Calculated properties

RPBE//r2SCAN+rVV10 gives the reaction PH3(g) + Cl* → PH2* + HCl(g) (exchange with a surface group; the two bonds swap partners) at a surface Ge atom next to Ge on Cl/Si(001)-(2×1) (2.36 nm² slab cell) (remark: not checked against measurements) an adsorption energy before reaction, E(adsorbed) − E(separated) of 0.06 eV, a reaction energy after desorption of the gaseous product, relative to the separated reactants of 0.27 eV and a product-complex energy relative to the separated reactants (products adsorbed, not yet desorbed) of 1.34 eV.
RPBE//r2SCAN+rVV10 gives the etch step (*O)3SiF + CF2(g) → (*O)2SiF-CF2-*O (CF2 inserting into the Si-O back bond) on single-silanol-terminated (101) surface of α-cristobalite SiO2 with a hydroxyl density of 4.9 nm⁻² (periodic slab with a lateral area of 1.63 nm²) (remark: not checked against measurements) an E_ads = E(surface + reactant) − E(surface) − E(reactant) of -0.12 eV and a reaction energy from separated reactants to product of 0.00 eV.
rev-vdW-DF2//r2SCAN+rVV10 predicts that the ligand transfer F* + Ga(CH3)3 → CH3* + GaF(CH3)2, which hands CH3 to a top Al atom (originally bonded to 3 O and 3 F) on α-Al2O3(0001) slab with a fluorinated surface holding 15.3 F per nm² (lateral cell area of 1.37 nm²) (remark: not checked against measurements) has an E_ads of the reactant prior to reaction (more negative = stronger binding) of -0.33 eV.
r2SCAN+rVV10 predicts that the reaction SbH3(g) → SbH2* + H* (dissociative adsorption) at neighbouring atoms of two dimers in one row (bare Si and bare Si) on adsorbate-free Si(001)-(2×1) (2.36 nm² slab cell) (remark: not checked against measurements) has an adsorption energy before reaction, E(adsorbed) − E(separated) of -0.66 eV.
HSE06-D3(BJ)//r2SCAN+rVV10 with a ωB97M-V cluster correction gives the reaction SiH3Cl(g) → SiH3* + Cl* (dissociative adsorption) at two bonded surface atoms (bare Ge and bare Ge) on otherwise H-terminated Ge(110) (1.36 nm² slab cell) (remark: not checked against measurements) an adsorption energy before reaction, E(adsorbed) − E(separated) of -0.48 eV and a reaction energy relative to the separated reactants of -1.70 eV.
HSE06-D3(BJ)//r2SCAN+rVV10 predicts that the reaction N-SiCl3* + NH3 → N-SiCl2(NH2)* + HCl (co-reactant's ligand exchange; following N-H* + SiCl4 → N-SiCl3* + HCl; the grafted Si is bonded to one NH of the surface) on β-Si3N4 (0001) surface with NH2 and NH densities of 6.0 and 6.0 nm⁻², respectively (1.50 nm² slab cell) (remark: not checked against measurements) has an adsorption energy before reaction, E(adsorbed) − E(separated) of -0.33 eV, a reaction energy after desorption of the gaseous product, relative to the separated reactants of 0.32 eV, a product-complex energy relative to the separated reactants (products adsorbed, not yet desorbed) of -0.86 eV and a desorption energy of the gaseous product of 1.17 eV.
r2SCAN+rVV10 gives the reaction O-HfCl3* + H2O → O-HfCl2(OH)* + HCl (co-reactant's ligand exchange; following O-H* + HfCl4 → O-HfCl3* + HCl; the grafted Hf is bonded to one O and one OH of the surface) on amorphous HfO2 surface bearing 6.7 OH groups per nm² (1.19 nm² slab cell) (remark: not checked against measurements; one patch of a glass that a learned potential made) an adsorption energy before reaction, E(adsorbed) − E(separated) of -0.94 eV, a reaction energy after desorption of the gaseous product, relative to the separated reactants of 0.41 eV, a reaction energy for the lowest-energy site found, between separated reactants and separated products of -0.01 eV, a product-complex energy relative to the separated reactants (products adsorbed, not yet desorbed) of -0.07 eV and a desorption energy of the gaseous product of 0.48 eV.
HSE06-D3(BJ)//r2SCAN+rVV10 predicts that the etch step *Ga + *NH2 + HF(g) → *Ga-F + NH3(g) (HF turning NH2 into NH3; once the site has reacted with 2 HF) on bare GaN(10-10) slab (periodic slab with a lateral area of 0.99 nm²) (remark: not checked against measurements) has an E_ads = E(surface + reactant) − E(surface) − E(reactant) of -0.87 eV, a relative energy of the separated products (separated reactants = 0) of 1.97 eV, a net energy change from separated reactants to separated products at the best site located of 0.15 eV and an adsorbed product complex energy with respect to the isolated reactants of 0.04 eV.